Calculated properties

Within HSE06 ΔSCF on r²SCAN geometries, an O atom (neighbours Zn at 1.97 Å (which has 4 O), Zn at 2.09 Å (5 O), In at 2.10 Å (5 O), In at 2.18 Å (6 O)) in amorphous In-Ga-Zn oxide (In:Ga:Zn = 2:1:2) (defect-free, quenched sample 7) (remark: not checked against measurements; a learned potential made the glass) is found to have an O 1s core-level shift (CLS) from the mean O binding energy in the pristine film of -0.47 eV.

Within r2SCAN, cubic AlCo [#221] (under uniaxial tension along [100], all other stress components relaxed) (remark: run without spin, though a magnetic state lies lower at the highest stress) is found to have an E<sub>strain</sub> at tensile strain ε = 1% of 0.9 meV/atom, an E<sub>strain</sub> at tensile strain ε = 2.5% of 5.2 meV/atom, an E<sub>strain</sub> at tensile strain ε = 5% of 18.8 meV/atom, an E<sub>strain</sub> at tensile strain ε = 7.5% of 38.4 meV/atom, an E<sub>strain</sub> at tensile strain ε = 10% of 62.6 meV/atom and an E<sub>strain</sub> at tensile strain ε = 12.5% of 90.4 meV/atom.

Within RPBE on r²SCAN geometries, Au on Al's site in Ti2AlN [P63/mmc] (remark: not checked against measurements) is found to have a defect formation energy of dissolved Au, chemical potentials fixed by bulk Au and bulk Al of 0.09 eV.

An O–Zr defect pair (O<sub>N</sub>–Zr<sub>Al</sub>) in wurtzite AlN (charge -1, Cs symmetry, atom: the defect's O, with 3 Al and 1 Zr as neighbours) was studied in PBEsol at r²SCAN's lattice, where its Einstein wavenumber ν̃_E in the stiffest direction with the remaining atoms held fixed equals 696 cm⁻¹.